First-principles data

When the gas-phase dissociative ionization e⁻ + RuH(iPr-amd)(CO)2 → Ru(iPr-amd)(CO)2⁺ + H + 2 e⁻ (iPr-amd: N,N'-diisopropylacetamidinato) is calculated with B2GP-PLYP-D3(BJ)//ωB97X-D3(BJ) (remark: not checked against measurements; a ground state's spin is unsure), the thermochemical onset at 0 K is 9.83 eV.